First-principles data

Formula & Space group & Theory & Average DOS within approximately ±0.2 eV of the Fermi level [states/eV per atom] \\
\hline
hexagonal IrCoTa & P6$_{3}$/mmc & LDA & 0.731 \\